Simulation summary

Compound & Case & Functional & Remark & Result \\
\hline
SiO$_2$(101) (α-cristobalite, 4.9 single silanols/nm²) & reaction O-H* + AlH3(NMe3) → O-AlH2(NMe3)* + H2 (first ligand exchange), calculated in a cell of 1.63 square nanometers & HSE06-D3(BJ)//r2SCAN+rVV10 with a CCSD(T) cluster correction & not checked against measurements & adsorption energy prior to reaction (negative values indicate binding) -0.77 eV; reaction energy from separated reactants to separated products -2.08 eV; reaction energy from isolated reactants to adsorbed products (before desorption) -2.16 eV; desorption energy of the gaseous byproduct 0.07 eV \\
β-Si$_3$N$_4$(0001) with respective NH$_2$ and NH surface densities of 6.0 and 6.0 nm⁻² & reaction N-SiHCl2* + H → N-SiCl2* + H2 (hydrogen abstraction by a radical; following N-H* + SiHCl3 → N-SiHCl2* + HCl; the grafted Si is bonded to one NH of the surface), calculated in a cell of 1.50 square nanometers & HSE06-D3(BJ)//r2SCAN+rVV10 & not checked against measurements; no other adsorption site was searched & adsorption energy prior to reaction (negative values indicate binding) 0.00 eV \\
clean Si$_{0.5}$Ge$_{0.5}$(001)-(2×1) at the in-plane lattice constant of Si (−2.0% strain) & reaction AsH3(g) → AsH2* + H* (dissociative adsorption; AsH2 goes to the Si atom and H to the Ge atom) at the two atoms of one dimer (bare Si and bare Ge), cell cross-section 2.36 nm² parallel to the surface & HSE06-D3(BJ)//r2SCAN+rVV10 & not checked against measurements; one random arrangement of the alloy & adsorption energy prior to reaction, negative for binding -1.14 eV; E(product) − E(separated reactants) -2.07 eV \\
clean Si(111)-(2×2) adatom–rest-atom surface & etch step CCl4(g) → CCl3 (on 1 Si) + Cl (on 1 Si) (CCl4 breaking its C-Cl bond), simulation cell with a 1.54 nm² cross-section parallel to the surface & RPBE//r2SCAN+rVV10 & not checked against measurements & pre-reaction adsorption energy, negative for a bound state 0.21 eV; energy of the product relative to the separated reactants -2.79 eV \\
Ge(110), with one F on each top Ge atom & etch step (*Ge)(*GeF)2GeF + MeOH(g) → (*Ge)(*GeF)2Ge(OCH3) + HF(g) (MeOH replacing F), 1.36 nm² cell & HSE06-D3(BJ)//r2SCAN+rVV10 & not checked against measurements & pre-reaction adsorption energy, negative for a bound state -0.64 eV; reaction energy from the separated reactants to the separated products -0.09 eV; reaction energy from the separated reactants to the adsorbed products, before desorption -0.36 eV; desorption energy of the product molecule 0.27 eV \\
H-covered InN(000-1) & reaction GeH4(g) + H* → GeH3* + H2(g) (exchange with a surface group; the molecule's H atom bonds to the surface group's H atom, and the rest of the molecule stays on the surface) at a surface N atom, H on three top atoms in four, 1.30 nm² cell & rev-vdW-DF2//r2SCAN+rVV10 & not checked against measurements & adsorption energy prior to reaction, negative for binding -0.26 eV; reaction energy from separated reactants to separated products 0.16 eV; reaction energy from separated reactants to adsorbed products, before desorption 0.06 eV; desorption energy E$_{des}$ (gaseous product) 0.10 eV \\
hydroxylated monoclinic HfO$_2$($\bar{1}$11), with 2.3 terminal OH and 2.3 bridging OH per nm² & reaction O-H* + SiH(NMe2)3 → O-SiH(NMe2)2* + HNMe2 (first ligand exchange), calculated in a cell of 1.31 square nanometers & RPBE//r2SCAN+rVV10 & not checked against measurements & adsorption energy prior to reaction (negative values indicate binding) 0.81 eV; ΔE from infinitely separated reactants to infinitely separated products for the best of the sites tested -0.54 eV \\